Calculations on C4H8AgNO2S (P212121) with r²SCAN+rVV10 yield a ΔE_hull of 172 meV atom⁻¹, an atomisation energy per atom of 4.23 eV/atom and a calculated density of 2.51 g/cm³.
Calculations on Ti2RhZn (P4/mmm) with r²SCAN yield a DOS at the Fermi level of 0.79 per eV per atom.